Computed values

Within PBEsol ΔSCF on HSE06 geometries, a Si atom (bonded to 3 O at 1.62 to 1.66 Å and 1 Si at 2.55 Å; 1.4 Å from the defect's centre; 5.1 Å into the amorphous SiO2 from the interface) at an O vacancy (charge 0; 3.8 Å into the amorphous SiO2 from the interface) in a stack of SiO$_2$/Si(111) (remark: atoms' shifts narrowly missed their lab check; one small model of the interface; the frozen core made Si's shifts 12% too large in test molecules; includes this model's interface dipole) is found to have a binding-energy shift of the Si 2p photoemission line from its mean position in the defect-free Si interior of 3.11 eV, an initial-state term of the Si 2p XPS chemical shift, measured from the mean peak position within the Si layer of the defect-free model of 1.48 eV and a ΔBE(Si 2p), final-state term, w.r.t. mean line inside defect-free Si of 1.63 eV.